{"compound": "orthorhombic NbHfV2O8", "space_group": "C222", "method": "PBEsol", "remark": "doubtful: the cell and its end members may not have kept one structure", "alloy formation enthalpy from the C222 parent compounds NbHf3O8 and NbV3O8 [meV per atom]": -0.319}